DFT results

compound  symmetry  case  theory  remark  result
4H-SiC  P63mc  B on Si's site next to Mg on Si's site, 4H polytype, charge 0, spin 3/2, on the quasi-cubic site of Si and the quasi-cubic site of Si, about C1 symmetry, nucleus: Mg with 4 C at 2.12 to 2.16 Å, part of the defect, 2.12 Å from the atom with the most spin  r2SCAN on HSE06 geometries  the ground state is unsure; the sign means little, as η is near 1  CQ(²⁵Mg) 2.80 MHz
MgO  Fm-3m  Ga on Mg's site next to Li on Mg's site, charge -1, spin 1/2, about C2v symmetry, nucleus: Mg with 6 O at 2.07 to 2.14 Å, 4.09 Å from the atom with the most spin, mean of 2 alike  PBEsol on HSE06 geometries  this charge is never the stable one  CQ(²⁵Mg) -0.87 MHz; Voronoi spin population of the atom 0.010 electrons
monoclinic ZrO₂  P2₁/c, No. 14  Mg(Zr)-Nb(Zr) associate, charge -2, spin 1/2, about C1 symmetry, nucleus: Mg with 6 O at 2.04 to 2.28 Å, part of the defect, 3.16 Å from the atom with the most spin  DD-PBE0 on HSE06 geometries  -  CQ(²⁵Mg) 3.53 MHz; Voronoi spin population of the atom 0.001 electrons
α-Al₂O₃  R-3c, No. 167  Ga(Al)-Mg(Al) associate, charge +2, spin 3/2, about C1 symmetry, nucleus: Mg with 6 O at 1.89 to 2.22 Å, part of the defect, 3.25 Å from the atom with the most spin  DD-PBE0 on HSE06 geometries  -  CQ(²⁵Mg) 14.9 MHz; Voronoi spin population of the atom -0.003 electrons
C  Fd-3m, No. 227  Mg(C)-O(C) associate, charge +1, spin 3/2, about Cs symmetry, nucleus: Mg with 1 O at 1.72 Å and 10 C at 1.87 to 2.58 Å, part of the defect, 2.35 Å from the atom with the most spin  DFT-HSE06  the ground state is unsure  CQ(²⁵Mg) -23.1 MHz; quadrupolar asymmetry parameter ηQ 0.30; Voronoi spin population of the atom 0.132 electrons; integrated s spin density inside the atomic PAW sphere -0.008 electrons; net p-electron spin within the atom's projector augmented-wave sphere 0.063 electrons; d-projected spin magnetization within the atom's PAW sphere 0.040 electrons
h-BN  P63/mmc  Mg on B's site next to a vacancy of N, at the measured lattice, charge +1, spin 1/2, about Cs symmetry, nucleus: Mg with 3 N at 1.98 to 2.19 Å, part of the defect, 1.98 Å from the atom with the most spin  DFT-HSE06  -  CQ(²⁵Mg) -8.33 MHz; quadrupolar asymmetry parameter ηQ 0.12; Voronoi spin population of the atom 0.001 electrons; integrated s spin density inside the atomic PAW sphere -0.005 electrons; net p-electron spin within the atom's projector augmented-wave sphere 0.001 electrons; d-projected spin magnetization within the atom's PAW sphere 0.004 electrons
anatase TiO₂  -  Mg(Ti)-N(O) associate, charge 0, spin 1/2, about Cs symmetry, nucleus: Mg with 5 O at 1.95 to 2.09 Å, part of the defect, 2.71 Å from the atom with the most spin  DFT-HSE06  -  CQ(²⁵Mg) 10.5 MHz; quadrupolar asymmetry parameter ηQ 0.38; Voronoi spin population of the atom -0.001 electrons
wurtzite AlN  P63mc  Hf on Al's site next to Mg on Al's site, charge +1, spin 1/2, about Cs symmetry, nucleus: Mg with 4 N at 1.99 to 2.18 Å, part of the defect, 2.18 Å from the atom with the most spin  PBEsol on HSE06 geometries  -  CQ(²⁵Mg) 13.6 MHz; Voronoi spin population of the atom 0.021 electrons